Calculated properties

Within DFT (PBEsol), Sn5Ge7 [C2] is found to have a formation energy per atom of 0.1 eV atom⁻¹.
Within SCAN, trigonal PdCo2 [P-3m1] is found to have a formation energy per atom of 0.1 eV atom⁻¹.
monoclinic Ti2NbTa3C6 [C2] was studied in DFT (r2SCAN) (remark: doubtful: it includes the strain energy of another functional's geometry), where its formation energy per atom equals -0.9 eV atom⁻¹.
TaMoC2 [R-3m] was studied in MACE-MPA-0 (machine-learned potential), where its formation energy per atom equals -0.3 eV atom⁻¹.
Ge4PbC3 [P3m1] was studied in DFT (PBEsol) (remark: doubtful: it includes the strain energy of another functional's geometry), where its formation energy per atom equals 0.8 eV atom⁻¹.
tetragonal Ti2MgCaP4 [P4/mmm] was studied in DFT (PBEsol) (remark: doubtful: it includes the strain energy of another functional's geometry), where its formation energy per atom equals -0.8 eV atom⁻¹.
Within vdW-DF-cx, Ga2AlAsSb2 [Imm2] (remark: doubtful: it includes the strain energy of another functional's geometry) is found to have a formation energy per atom of -0.2 eV atom⁻¹.
trigonal Al2GaB3P6 [P3m1] was studied in MACE-MPA-0 (machine-learned potential), where its formation energy per atom equals -0.2 eV atom⁻¹.
tetragonal CrInCN [P4/mmm] was studied in AM05, where its formation energy per atom equals 0.8 eV atom⁻¹.
Within PBE+U, tetragonal MnLi3O3 [P42/mnm] is found to have a formation energy per atom of -2.1 eV atom⁻¹.
Within DFT (PBEsol), hexagonal NbPI [P-6m2] (remark: doubtful: it includes the strain energy of another functional's geometry) is found to have a formation energy per atom of -0.4 eV atom⁻¹.
Within DFT (PBEsol), cubic ZnMgO2 [F-43m] is found to have a formation energy per atom of -2.1 eV atom⁻¹.
trigonal W3Hf3Si2C4 [P3m1] was studied in DFT (PBEsol), where its formation energy per atom equals -0.4 eV atom⁻¹.
Within BLYP, trigonal Mo2NbN3 [P-3m1] (remark: doubtful: it includes the strain energy of another functional's geometry) is found to have a formation energy per atom of -0.5 eV atom⁻¹.
Within DFT (r2SCAN), triclinic aluminium tantalate (AlTaO4) [P-1] (53% unlike-species pairs, P-1 ordering) (remark: doubtful: it includes the strain energy of another functional's geometry) is found to have a formation energy per atom of -3.2 eV atom⁻¹.
Within DFT (PBE), orthorhombic CoMnLa [Imma] is found to have a formation energy per atom of 0.0 eV atom⁻¹.
hexagonal AgFeNdSi3 [P-6m2] was studied in PET-OMat-S (machine-learned potential), where its formation energy per atom equals -0.2 eV atom⁻¹.
monoclinic SiSCl2 [C2/m] was studied in vdW-DF, where its formation energy per atom equals -0.4 eV atom⁻¹.
K8SeO3 [Pm-3m] was studied in DFT (r2SCAN) (remark: doubtful: it includes the strain energy of another functional's geometry), where its formation energy per atom equals -1.1 eV atom⁻¹.
Within SevenNet-l3i5 (machine-learned potential), monoclinic Zn3CaO4 [C2/m] is found to have a formation energy per atom of -1.7 eV atom⁻¹.
Within DFT (r2SCAN), orthorhombic B4P2AsSb [Pmm2] is found to have a formation energy per atom of -0.1 eV atom⁻¹.
Within PBE+U, monoclinic AgRh2Mn7O12 [C2] is found to have a formation energy per atom of -1.6 eV atom⁻¹.
rhombohedral SnHfCs4I12 [R-3m] was studied in DFT (PBE), where its formation energy per atom equals -1.2 eV atom⁻¹.
Within DFT (PBEsol), monoclinic AlSc2N3 [C2/m] (remark: doubtful: it includes the strain energy of another functional's geometry) is found to have a formation energy per atom of -1.7 eV atom⁻¹.